DFT results

formula, symmetry, theory, bulk elastic modulus [GPa]
Zr4CN3, Pm-3m, r²SCAN, 256